1. C12H8N2O4 (P-1), at 2 GPa: PBEsol+D3(BJ) (remark: doubtful) hole conductivity effective mass (directional harmonic mean) 5.440 m_e
2. Ga2Al5P6As (R3m): PET-OMat-S (machine-learned potential) atomic volume 21 Å³ per atom
3. Si2C3 (Imm2): SCAN D(E) averaged from about 0.2 eV below to about 0.2 eV above EF 0.124 states/eV per atom
4. NiFe7 (Pmmm): PET-OMat-S (machine-learned potential) min. optical phonon freq. at Γ (imag. as negative) 96.03 cm^-1
5. Au3W (Pmmn): TM formation enthalpy 0.5 eV per atom
6. Zr2Te (P6_3/mmc), on the lattice of Ti2Te: PET-OMat-S (machine-learned potential) polycrystalline shear modulus in the Voigt-Reuss-Hill approximation 60.05 GPa, E_Hill 163.2 GPa, elastic stiffness constant C11 230.3 GPa, elastic stiffness constant C12 162.6 GPa, elastic stiffness constant C13 154.3 GPa, elastic stiffness constant C33 352.1 GPa
7. Ti2Ba3O3S4 (P6_3): r2SCAN+rVV10 electron effective mass m* 2.53 m_e
8. LuLa6Se8 (Fm-3m): r²SCAN formation enthalpy -2.2 eV per atom
9. CrNaS2 (P-3m1), on the lattice of NaRhS2: PET-OMat-S (machine-learned potential) B0 61 GPa
10. SnOsNbLi (F-43m): GGA-PBEsol formation enthalpy -0.3 eV per atom
11. GeSeS (P-4m2): vdW-DF-cx (remark: doubtful: the cell is unstable against strain in DFT) B0 31 GPa
12. In2Ga3P5 (Imm2), +0.8% biaxial strain in the (100) plane: GGA-PBEsol hole conductivity effective mass (directional harmonic mean) 0.189 m_e, total energy per atom referenced to zero strain 1.416 meV per atom, mean biaxial stress (tension positive) 1.274 GPa